Calculated properties

We ran one-shot HSE06 on r2SCAN+rVV10 orbitals and geometries on a free-standing (111) slab of polar orthorhombic (Pca21) ZrO2 with 5 cation layers (polar c direction, ε_∥ = +1.5% (biaxial), each 47 Å² cell carrying 1 extra OH⁻ on its positive surface and 1 extra H⁺ on its negative surface) (remark: not checked against measurements; sensitive to the arrangement of H; the k-mesh can miss a band edge) and found that its ionisation energy (polarization's positive face) is 7.26 eV, its ionisation energy (polarization's negative face) is 6.74 eV, its electron affinity (polarization's positive face) is 2.03 eV, its electron affinity (polarization's negative face) is 1.50 eV and its calculated band gap (counting any surface states) is 5.23 eV.

We ran rev-vdW-DF2 on the band of the umbrella of SiH3 bonded to Si (mixed with the umbrella of SiH3 bonded to Ge; one mode per cell) at the reacting site after the step Si2H6(g) → SiH3* + SiH3* (at the two atoms of one dimer (bare Si and bare Ge)) on otherwise hydrogen-saturated 2×1 silicon (001) surface (in-plane cell area of 2.4 nm²) (remark: not checked against measurements; the product may have lower forms) and found that its infrared intensity (per cell, field normal to the surface) is 170 km/mol.

We ran r2SCAN on an O atom (bonded to 3 Ga; 2.66 Å from the defect) at an O vacancy holding two H (charge 0; as two H on metals; the missing O was bonded to 3 Ga; nearest metals Ga at 1.6 Å, Ga at 2.0 Å, Ga at 2.1 Å, Ga at 3.5 Å and Ga at 3.5 Å) in amorphous Ga-Zn oxide (Ga:Zn = 5:1) (remark: such values missed their lab check; a learned potential made the glass) and found that its quadrupole coupling C_Q of ¹⁷O is 4.21 MHz and its field-gradient asymmetry η is 0.59.

When F-atom loss on electron ionization of gaseous SnH2F2 (products: SnH2F⁺ + F + 2 e⁻) is calculated with B2GP-PLYP-D3(BJ)//ωB97X-D3(BJ) (remark: not checked against measurements), the thermochemical threshold energy at 0 K is 13.07 eV.